Calculated properties

## WSi2 (I4/mmm), Si vacancy
PBEsol + transition-state theory with r2SCAN vibrations results
remark: the same calculation in r2SCAN missed its lab check on diffusion in compounds
base-10 logarithm of the point-defect diffusivity (cm²/s) at 300 °C for migration within the basal plane: -7.7